DFT results

The (100) facet of Fe2Co5 (C2/m, #12) (film thickness 4.1 Å) was studied in EAM (force field), where its surface formation energy equals 1.99 J/m2.
Within PET-OMat-S (machine-learned potential), the (11-20) facet of In2GaN3 (P3m1, #156) (film thickness 5.1 Å) is found to have a surface formation energy of 1.32 J/m2.